Crystal & Symmetry & Functional & Remark & Formation energy from the elements [eV/atom] \\
\hline
MoSiC$_{2}$ & #160 & GGA-PBE & doubtful: it includes the strain energy of another functional's geometry & 0.3 \\
Ti$_{2}$CuAl & #123 & r²SCAN & - & -0.3 \\